DFT results

[PBEsol (partly with r²SCAN force constants) + T-matrix and Boltzmann transport] BN (space group F-43m), O on N's site, charge +1, no free-carrier scattering, 1e20 defects/cm³, 300 K, relaxation-time approximation (remark: the same calculation in r2SCAN missed its lab check on dopants that give free carriers; the defect's scattering is probably a little low): frequency below which phonons contribute 50% of κL = 9.2 THz, phonon MFP at 50% thermal conductivity accumulation = 370 nm
[RPBE//r²SCAN+rVV10] bare C54-TiSi2(001), reaction C4H10O3P* → C4H9* + HO3P* at a full inhibitor layer of butylphosphonic acid (bound by BuPO3H2 → PC4H10O3* + H*; 3.8 per nm²), 1.57 nm² cell (remark: r2SCAN+rVV10 missed its lab check on layers' densities and losses; the products may lie far above their lowest places; the slab has a lower form): energy of reaction to the adsorbed products = 2.48 eV
[HSE06 ΔSCF on r²SCAN geometries] amorphous In-Ga-Zn oxide (In:Ga:Zn = 4:2:3), In atom (with a share of the trapped electrons; neighbours O at 2.13, 2.13 and 2.26 Å; nearest metal In at 2.81 Å; 1.49 Å from the defect) at an O vacancy (charge 0; the missing O was bonded to 3 In; nearest metals In at 1.5 Å, In at 2.1 Å, In at 2.5 Å, Zn at 2.8 Å and Zn at 3.3 Å) (remark: not checked against measurements; a learned potential made the glass): In 3d core-level binding energy shift relative to the In average in the defect-free film = 0.03 eV
[r²SCAN+rVV10] δ-ZnCl₂ (100) slab, reaction Zn(PMe3)2* + 2 Cl* → Zn vacancy + ZnCl2(PMe3)2(g) at a top Zn atom (originally bonded to 4 Cl), 1.82 nm² cell (remark: not checked against measurements; a state may be metastable): energy to desorb the etch product = 2.18 eV